DFT results

gas-phase reaction WO2Cl2 + H2O → WO2Cl(OH) + HCl by ωB97M-V//PBE0-D3(BJ) (remark: not checked against measurements; the barrier from the reactants' complex may be much higher) => ΔH‡ (298 K), one step, relative to separated reactants 40.4 kJ/mol, one-step Gibbs free energy barrier at 298 K and 1 bar relative to the separated reactants 83 kJ/mol, one-step Gibbs free energy barrier at 500 K and 1 bar relative to the separated reactants 112 kJ/mol, one-step Gibbs free energy barrier at 700 K and 1 bar relative to the separated reactants 141 kJ/mol
the gas-phase reaction HfCl4 + HF → HfFCl3 + HCl by ωB97M-V//PBE0-D3(BJ) (remark: not checked against measurements; the reactants first form a complex; the barrier from the reactants' complex may be much higher) => ΔH‡ (298 K), one step, relative to separated reactants 0.0 kJ/mol, one-step Gibbs free energy barrier at 298 K and 1 bar relative to the separated reactants 38 kJ/mol, one-step Gibbs free energy barrier at 500 K and 1 bar relative to the separated reactants 65 kJ/mol, one-step Gibbs free energy barrier at 700 K and 1 bar relative to the separated reactants 91 kJ/mol
gas-phase reaction Te(SiMe3)2 + H2O → Te(SiMe3)(OH) + SiHMe3 by r2SCAN-D4//PBE0-D3(BJ) (remark: not checked against measurements; the barrier from the reactants' complex may be much higher) => ΔH‡ (298 K), one step, relative to separated reactants 278.9 kJ/mol
gas-phase reaction WF6 + Si(OH)(NH2)3 → W(OSi(NH2)3)F5 + HF, second reactant: a molecular model of a silanol on nitride; surface modeled: silicon nitride by PBE0-D3(BJ)//ωB97X-D3(BJ) (remark: not checked against measurements) => enthalpy of activation at 298 K (singlet pathway, from separated reactants) 42.0 kJ/mol
gas-phase reaction RuO4 + Si(NH2)4 → RuO3(NHSi(NH2)3)(OH), second reactant: a molecular model of an amino group; surface modeled: silicon nitride by ωB97M-V//ωB97X-D3(BJ) (remark: not checked against measurements; spin-contaminated; part of the path wasn't followed, so the barrier may be higher) => enthalpy of activation at 298 K (singlet pathway, from separated reactants) 130.1 kJ/mol
the gas-phase reaction GeH3(NEt2) → GeH3(NHEt) + C2H4 by r2SCAN-D4//PBE0-D3(BJ) (remark: not checked against measurements) => enthalpy of activation, ΔH‡, at T = 298 K for one step 253.6 kJ/mol
the gas-phase reaction Pt(MeCp)Me3 + H2O → PtMe3(OH) + MeCpH by CCSD(T)//PBE0-D3(BJ) (remark: not checked against measurements; the saddle lies below the separated products; the barrier from the reactants' complex may be much higher) => ΔH‡ (298 K), one step, relative to separated reactants 101.1 kJ/mol
gas-phase reaction Sn(NiPr2)4 → Sn(NHiPr)(NiPr2)3 + propene by r2SCAN-D4//PBE0-D3(BJ) (remark: not checked against measurements) => enthalpy of activation, ΔH‡, at T = 298 K for one step 244.4 kJ/mol
gas-phase reaction Hf(CH3O)(MeCp)2(CH3) → Hf(cyclo[C(CH2)CHCHCHCH])(MeCp)(CH3) + CH3OH by RPBE//PBE0-D3(BJ) (remark: the same calculation in ωB97M-V missed its lab check on main-group barriers) => ΔH‡ at 298 K for one step 194.1 kJ/mol
gas-phase reaction SeHCl → Se + HCl by r2SCAN-D4//ωB97M-V (remark: not checked against measurements; the products need a change of spin) => enthalpy of activation, ΔH‡, at T = 298 K for one step 193.4 kJ/mol
the gas-phase reaction WO2HF → WO2 + HF by ωB97M(2)//PBE0-D3(BJ) (remark: not checked against measurements; the saddle lies below the separated products; the program warned about an electronic state) => enthalpy of activation, ΔH‡, at T = 298 K for one step 323.0 kJ/mol
AlH(CH$_{3}$)$_{2}$ + SiH$_{2}$I$_{2}$ → Al(CH$_{3}$)$_{2}$I + SiH$_{3}$I (gas-phase ligand exchange) by CCSD(T)//ωB97X-D3(BJ) (remark: not checked against measurements; its basis overbinds saddles with such heavy atoms, so the barrier is probably too low) => enthalpy of activation at 298 K (singlet pathway, from separated reactants) -3.4 kJ/mol
gas-phase reaction HfCpCl3 + Si(OCH3)(OSiH3)3 → Hf(CH3O)CpCl2 + SiCl(OSiH3)3, second reactant: a molecular model of a methoxy group; surface modeled: silica by PW6B95-D3(BJ)//ωB97X-D3(BJ) (remark: not checked against measurements; the saddle lies below the separated products; another of the model's groups binds in the highest saddle, which may lie too low) => enthalpy of activation at 298 K (singlet pathway, from separated reactants) 12.2 kJ/mol
gas-phase reaction TiCp(OMe)3 + HF → TiF(OMe)3 + CpH by ωB97M(2)//PBE0-D3(BJ) (remark: not checked against measurements; the barrier from the reactants' complex may be much higher) => ΔH‡ (298 K), one step, relative to separated reactants 54.7 kJ/mol
the gas-phase reaction AsH2(iPr) → AsH3 + propene by r2SCAN-D4//PBE0-D3(BJ) (remark: not checked against measurements) => enthalpy of activation, ΔH‡, at T = 298 K for one step 226.4 kJ/mol
the gas-phase reaction Zr(OiPr)4 + HF → ZrF(OiPr)3 + iPrOH by ωB97M-V//PBE0-D3(BJ) (remark: not checked against measurements; the reactants first form a complex; the barrier from the reactants' complex may be much higher) => ΔH‡ (298 K), one step, relative to separated reactants -47.0 kJ/mol, one-step Gibbs free energy barrier at 298 K and 1 bar relative to the separated reactants 3 kJ/mol, one-step Gibbs free energy barrier at 500 K and 1 bar relative to the separated reactants 37 kJ/mol, one-step Gibbs free energy barrier at 700 K and 1 bar relative to the separated reactants 72 kJ/mol
reaction of NbCl$_{5}$ with SiH$_{4}$ to form Nb(SiH$_{3}$)Cl$_{4}$ and HCl in the gas phase by r2SCAN-D4//ωB97X-D3(BJ) (remark: not checked against measurements) => enthalpy of activation at 298 K (singlet pathway, from separated reactants) 114.6 kJ/mol
the gas-phase oxidative addition Rh(MeCp) + NH3 → RhH(MeCp)(NH2) by r2SCAN-D4//ωB97X-D3(BJ) (remark: the same calculation in ωB97M-V missed its lab check on activation energies) => enthalpy of activation at 298 K (singlet pathway, from separated reactants) -19.3 kJ/mol
gas-phase abstraction reaction of H atoms with CoCl$_{2}$ to give CoCl and HCl by ωB97M-V//ωB97X-D3(BJ) (remark: this method missed its lab check on activation energies; the saddle lies below the separated products) => H(TS) − H(separated reactants) at 298 K on the triplet (S = 1) surface -101.3 kJ/mol
gas-phase reaction CrO2(NMe2)2 → CrO2H(NMe2) + MeN=CH2 by PBE0-D3(BJ) (remark: not checked against measurements) => enthalpy of activation, ΔH‡, at T = 298 K for one step 223.0 kJ/mol, S$_{TS}$ − S$_{reactants}$ at 298 K and 1 bar, single step -8 J/(mol K)
gas-phase reaction Mo(NtBu)2H(StBu) → Mo(NtBu)2 + tBuSH by r2SCAN-D4//PBE0-D3(BJ) (remark: not checked against measurements; the saddle lies below the separated products; the program warned about an electronic state; the products need a change of spin) => enthalpy of activation, ΔH‡, at T = 298 K for one step 203.5 kJ/mol
gas-phase reaction Al(C2H5)2(acac) → AlH(C2H5)(acac) + C2H4, acac: acetylacetonate by RPBE//PBE0-D3(BJ) (remark: the same calculation in ωB97M-V missed its lab check on main-group barriers) => ΔH‡ at 298 K for one step 205.5 kJ/mol
gas-phase reaction GaMe2(nBu) → GaHMe2 + C4H8, C4H8: 1-butene by r2SCAN-D4//PBE0-D3(BJ) (remark: the same calculation in ωB97M-V missed its lab check) => enthalpy of activation, ΔH‡, at T = 298 K for one step 119.2 kJ/mol
gas-phase metathesis of MoF$_{6}$ with SiH$_{3}$N(CH$_{3}$)$_{2}$ to form Mo(N(CH$_{3}$)$_{2}$)F$_{5}$ and SiH$_{3}$F by PBE0-D3(BJ)//ωB97X-D3(BJ) (remark: not checked against measurements) => enthalpy of activation at 298 K (singlet pathway, from separated reactants) 4.0 kJ/mol
gas-phase reaction GeH3(SMe) → GeH2 + MeSH by ωB97M(2)//PBE0-D3(BJ) (remark: not checked against measurements) => enthalpy of activation, ΔH‡, at T = 298 K for one step 206.3 kJ/mol
gas-phase reaction Zn(C2H5)F → ZnHF + C2H4 by optB88-vdW//PBE0-D3(BJ) (remark: the same calculation in ωB97M-V missed its lab check on main-group barriers) => ΔH‡ at 298 K for one step 223.7 kJ/mol
protolytic ligand substitution of NbCl5(g) with (CH3)2NNH2(g) that produces Nb(CH3N(CH3)NH)Cl4(g) and releases HCl(g) by r2SCAN-D4//ωB97X-D3(BJ) (remark: the same calculation in ωB97M-V missed its lab check on activation energies) => enthalpy of activation at 298 K (singlet pathway, from separated reactants) -24.0 kJ/mol
gas-phase reaction CoCp(CO)2 + HF → CoF(CO)2 + CpH by ωB97M(2)//PBE0-D3(BJ) (remark: not checked against measurements; the saddle lies below the separated products; far from the other functionals; the products need a change of spin; the barrier from the reactants' complex may be much higher) => ΔH‡ (298 K), one step, relative to separated reactants 199.1 kJ/mol
W(CO)$_{5}$ + H$_{2}$O → WH(OH)(CO)$_{5}$ (gas phase, oxidative addition) by PW6B95-D3(BJ)//ωB97X-D3(BJ) (remark: the same calculation in ωB97M-V missed its lab check on activation energies) => enthalpy of activation at 298 K (singlet pathway, from separated reactants) 87.7 kJ/mol
the gas-phase reaction WEt6 + H2O → WEt5(OH) + C2H6 by ωB97M-V//PBE0-D3(BJ) (remark: not checked against measurements; the barrier from the reactants' complex may be much higher) => ΔH‡ (298 K), one step, relative to separated reactants 57.5 kJ/mol, one-step Gibbs free energy barrier at 298 K and 1 bar relative to the separated reactants 104 kJ/mol, one-step Gibbs free energy barrier at 500 K and 1 bar relative to the separated reactants 136 kJ/mol, one-step Gibbs free energy barrier at 700 K and 1 bar relative to the separated reactants 167 kJ/mol
insertion SiCl(CH$_{3}$)$_{3}$(g) + SiCl$_{2}$(g) → CH$_{3}$Si(CH$_{3}$)$_{2}$SiCl$_{3}$(g) by ωB97M-V//ωB97X-D3(BJ) (remark: this method missed its lab check on activation energies) => enthalpy of activation at 298 K (singlet pathway, from separated reactants) 53.1 kJ/mol
the gas-phase reaction AlH2(iPr-amd) → AlH2(CH3) + CH3CH(CH3)NCNCH(CH3)CH3, iPr-amd: N,N'-diisopropylacetamidinate by r2SCAN+rVV10//PBE0-D3(BJ) (remark: the same calculation in ωB97M-V missed its lab check on main-group barriers; the saddle lies below the separated products; a bond opens before this saddle, over an unknown barrier) => ΔH‡ at 298 K for one step 230.3 kJ/mol